Calculated properties

DD-RSH-CAM predicts that Sb substituting for P (site 2 of 2) in CaP2N4 (space group Cc) (1 in 8) has a computed widest DOS gap near the Fermi level E$_{F}$ of 4.860 eV and a computed highest occupied to lowest unoccupied eigenvalue gap of 4.860 eV.